r²SCAN predicts that an isolated sheet of SnGeSb4Te4Se4 (remark: doubtful: it includes the strain energy of another functional's geometry) has an enthalpy of mixing from the two-dimensional end members SnGeSb4Te8 and SnGeSb4Se8 of the same structure type of 15.62 meV atom⁻¹.